Simulation summary

## monoclinic YNbO$_{4}$
r2SCAN+rVV10 results
hole mass (harmonic mean over directions): 1.778 m_e

## NaLiTa2O6 (space group P4/mmm)
RPBE results
remark: doubtful
hole mass (harmonic mean over directions): 1.863 m_e

## indium gallium aluminum arsenide InGa$_{3}$Al$_{2}$As$_{6}$ (space group P3m1, #156), (11$\bar{2}$0) plane strained biaxially by +1%
DFT (r2SCAN) results
hole mass (harmonic mean over directions): 0.203 m_e
energy relative to the unstrained cell: 2.139 meV/atom
mean in-plane stress, positive in tension: 1.496 GPa

## Al2TeSe (space group R3m)
DFT (LDA) results
hole mass (harmonic mean over directions): 0.304 m_e
shear modulus (Hill average): 18.11 GPa
Young's modulus (Hill average): 45.18 GPa
elastic constant C11: 84.51 GPa
elastic constant C12: 22.79 GPa

## NbS2Cl2 (space group C2/m)
PBE+D3(BJ) results
remark: doubtful
hole mass (harmonic mean over directions): 2.129 m_e

## Al$_{6}$PAs$_{4}$Sb (space group R3, #146)
DFT-PBE results
hole mass (harmonic mean over directions): 0.317 m_e

## copper aluminum gallium oxide Cu$_{2}$AlGaO$_{4}$ (space group Imm2, #44)
DFT (LDA) results
remark: doubtful
hole mass (harmonic mean over directions): 2.218 m_e

## TiSiO$_{4}$ (space group P2, #3), (001) plane strained biaxially by +2.4%
revTPSS results
remark: doubtful
hole mass (harmonic mean over directions): 1.978 m_e

## lanthanum niobium oxide LaNbO$_{4}$ (space group P$\bar{4}$m2, #115), lattice fixed to that of YNbO$_{4}$
DFT-PBE results
hole mass (harmonic mean over directions): 1.157 m_e

## MgSiN$_{2}$ (space group R3m, #160), (0001) plane strained biaxially by +3%
AM05 results
remark: doubtful
hole mass (harmonic mean over directions): 0.811 m_e

## yttrium indium nitride YInN$_{2}$ (space group R$\bar{3}$m, #166)
DFT-PBE results
hole mass (harmonic mean over directions): 0.630 m_e
shear modulus (Hill average): 76.00 GPa
Young's modulus (Hill average): 195.4 GPa
elastic constant C11: 298.2 GPa
elastic constant C12: 95.18 GPa

## lead zirconium hafnium oxide Pb$_{2}$ZrHfO$_{6}$ (space group P4mm, #99)
DFT-PBEsol results
hole mass (harmonic mean over directions): 0.562 m_e